Simulation summary

## alpha-molybdenum monoboride
r2SCAN results
ρ_calc: 8.61 g/cm³
energy relative to competing phases: -82 meV atom⁻¹
cohesive energy of the solid: 6.44 eV/atom
total DOS at the Fermi energy: 0.31 per eV per atom
experiment: density = 8.8 g/cm³ (α)

## B2 YMg
r2SCAN results
ρ_calc: 3.39 g/cm³
energy relative to competing phases: -25 meV atom⁻¹
cohesive energy of the solid: 3.03 eV/atom
total DOS at the Fermi energy: 1.20 per eV per atom